Compound & Symmetry & Case & Method & Ionization potential [eV] \\
\hline
FrGaS₂(001) surface & C2/c & t_film = 8.2 Å & r²SCAN & 5.5 \\
orthorhombic LaYO3 & Pnma & (001) surface, 11.7 Å film & PBEsol & 4.8 \\
PbSn₅Se₆(010) surface & C2/m & t_film = 19.0 Å & HSEsol+SOC & 4.5 \\
In₄AlAs₃Sb₂(11-20) surface & R3m & t_film = 6.5 Å & r²SCAN & 5.1 \\
CaMgGe & P4/nmm & (100) surface, 13.1 Å film & PBEsol & 3.2 \\
KHS & R3m & (11-20) surface, 4.9 Å film & PBEsol & 5.0 \\
Cs₅CuSb₂(11-20) surface & R-3m & t_film = 9.5 Å & HSE03 & 2.1 \\
Cd2Zn3STe4 & R3m & (11-20) surface, 6.5 Å film & HISS & 6.2 \\